DFT results

Formula & System & Theory & Remark & Lower limit of the common logarithm of the W(110)-to-Si$_3$N$_4$ uptake-rate ratio at 150 °C & Lower limit of the common logarithm of the W(110)-to-Si$_3$N$_4$ uptake-rate ratio at 250 °C & Lower limit of the common logarithm of the W(110)-to-Si$_3$N$_4$ uptake-rate ratio at 350 °C & Upper limit of log10 of the uptake rate on W(110) over that on Si$_3$N$_4$ at 150 °C & Upper limit of log10 of the uptake rate on W(110) over that on Si$_3$N$_4$ at 250 °C & Upper limit of log10 of the uptake rate on W(110) over that on Si$_3$N$_4$ at 350 °C \\
\hline
adsorbate-free W(110) against non-crystalline Si$_3$N$_4$ with 4.3 NH$_2$ and 4.3 NH per square nanometre & initial uptake of HfCl4 after the inhibitor butyltrihydroxysilane (100 Pa; a full layer wherever it stays), under 10 Pa of precursor & transition-state theory on r2SCAN+rVV10 (no better than guessing on published processes) & this method missed its lab check on sticking probabilities; first steps on ideal surfaces, not a film's selectivity; one patch of a glass that a learned potential made; the limits are for a further step that takes 1 s or no time; the slab has a lower form; this approach missed its lab check on selectivity; uptake on Si3N4 is rough; uptake on W(110) is rough & -41.4 & -33.7 & -28.4 & -23.6 & -19.3 & -16.4 \\